First-principles data

Formula  Symmetry  Theory  Result
FeCoP6  No. 12  r²SCAN  occupation n_3d per Fe atom 6.9; centre of gravity of the occupied Fe 3d states with respect to the Fermi energy -2.01 eV; occupation n_3d per Co atom 7.9; centre of gravity of the occupied Co 3d states with respect to the Fermi energy -2.15 eV; occupation n_3p per P atom 3.4; centre of gravity of the occupied P 3p states with respect to the Fermi energy -4.10 eV
ordered ReTe0.5SeS0.5  No. 2  r²SCAN+rVV10  occupation n_5d per Re atom 5.7; DOS-weighted average of E − E_VBM over occupied Re 5d states -3.13 eV; occupation n_5s per Te atom 1.8; DOS-weighted average of E − E_VBM over occupied Te 5s states -11.39 eV; occupation n_5p per Te atom 4.0; DOS-weighted average of E − E_VBM over occupied Te 5p states -3.20 eV
ordered LaSn0.5Si0.5  No. 11  r²SCAN  occupation n_5d per La atom 2.2; centre of gravity of the occupied La 5d states with respect to the Fermi energy -1.82 eV; occupation n_4f per La atom 0.1; centre of gravity of the occupied La 4f states with respect to the Fermi energy -1.58 eV; occupation n_5s per Sn atom 1.3; centre of gravity of the occupied Sn 5s states with respect to the Fermi energy -7.50 eV
LaMg3In2  No. 12  r²SCAN  occupation n_5d per La atom 2.4; centre of gravity of the occupied La 5d states with respect to the Fermi energy -1.83 eV; occupation n_4f per La atom 0.1; centre of gravity of the occupied La 4f states with respect to the Fermi energy -1.13 eV; occupation n_5s per In atom 1.4; centre of gravity of the occupied In 5s states with respect to the Fermi energy -5.77 eV
RbAgRe2O8  No. 12  r²SCAN  occupation n_4p per Rb atom 6.0; DOS-weighted average of E − E_VBM over occupied Rb 4p states -8.94 eV; occupation n_4d per Ag atom 9.9; DOS-weighted average of E − E_VBM over occupied Ag 4d states -1.09 eV; occupation n_5d per Re atom 3.9; DOS-weighted average of E − E_VBM over occupied Re 5d states -5.33 eV
Sr3GaIrO7  No. 8  r²SCAN  occupation n_2p per O atom 5.1; centre of gravity of the occupied O 2p states with respect to the Fermi energy -3.02 eV
La3MnAl3Ge2  No. 189  r²SCAN  occupation n_3p per Al atom 2.1; centre of gravity of the occupied Al 3p states with respect to the Fermi energy -2.71 eV; occupation n_4s per Ge atom 1.3; centre of gravity of the occupied Ge 4s states with respect to the Fermi energy -8.33 eV; occupation n_4p per Ge atom 2.9; centre of gravity of the occupied Ge 4p states with respect to the Fermi energy -2.21 eV
CuZn3O(PO4)2  C2/m  r²SCAN  occupation n_3d per Cu atom 9.2; DOS-weighted average of E − E_VBM over occupied Cu 3d states -1.91 eV; occupation n_3d per Zn atom 9.9; DOS-weighted average of E − E_VBM over occupied Zn 3d states -4.67 eV; occupation n_3p per P atom 1.0; DOS-weighted average of E − E_VBM over occupied P 3p states -6.04 eV